When an oxygen-on-fluorine substitution in rubidium potassium vanadium fluoride Rb2KVF6 (Fm-3m, cubic) (O doping level: 8.33%) is calculated with RPBE (remark: doubtful), the density of states within about 0.4 eV of the Fermi level is 0.235 states/eV per atom and the spin polarisation near the Fermi level is 99.82 %.